First-principles data

H/Ge(001)-(2×1), reaction Si3H8(g) + H* → SiH3* + Si2H6(g) (exchange with a surface group; the molecule's Si atom gives one of its own H atoms to the leaving group, and takes the surface's) at a surface Ge atom, 2.56 nm² cell / r²SCAN+rVV10 / ΔZPE‡ (transition state minus adsorbed state) -0.05 eV / ZPE contribution to the saddle-point energy relative to the separated reactants -0.02 eV / ZPE(adsorbed state before reaction) − ZPE(separated reactants) 0.04 eV / zero-point vibrational contribution to the energy of reaction, from isolated reactants to isolated products 0.01 eV
[VF4(H2O)2]²⁻ dissolved in water, distorted octahedral, quartet / ωB97M-V/SMD//B3LYP-D4 with no outer waters / ε_HOMO -6.009 eV / LUMO energy (may be a diffuse state) 0.900 eV / solvation free energy (continuum model) -931.8 kJ/mol / dipole moment about the center of mass 8.25 D
dihafnium silicide (Hf2Si) [I4/mcm], antisite Si on the Hf sublattice / PBEsol + dilute-defect thermodynamics (remark: not checked against measurements) / effective formation energy at 300 °C in the stoichiometric crystal 2.58 eV / apparent defect formation energy at 300 °C, 0.2 at.% excess Hf 6.03 eV / apparent defect formation energy at 300 °C, 0.2 at.% excess Si 0.00 eV
quartz (silicon dioxide) [P3221], O interstitial adjacent to an O interstitial, charge -1, spin 1/2, about C1 symmetry, nucleus: O with 2 Si at 1.61 to 1.64 Å, 2.42 Å from the atom with the most spin / PBEsol on HSE06 geometries / isotropic ¹⁷O hyperfine constant A_iso -1.18 MHz / anisotropic ¹⁷O hyperfine coupling constant b (A∥ = a + 2b) -5.36 MHz / ¹⁷O nuclear quadrupole coupling e²Qq/h -5.26 MHz / Voronoi atomic spin population ρ 0.030 electrons